DFT results

## Cl abstraction from Cp2ScCl* by AlCl2* yielding Cp2Sc* and AlCl3* on the Al/Sc termination of Al3Sc(111)
rev-vdW-DF2 results
Sc-Cl distance in the transition state (breaking bond): 5.35 Å
Cl-Al distance in the transition state (forming bond): 3.20 Å
magnitude of the transition state's imaginary frequency (rigid slab): 24 cm-1
net Bader charge on the adsorbate in the transition state: -0.91 e
zero-point correction to the forward barrier: -0.03 eV